Calculated properties

(11$\bar{2}$0) In$_3$NP$_2$ surface in P3m1, 3.9 Å thick layer / HSE06+D3(BJ) / electron affinity: 3.46 eV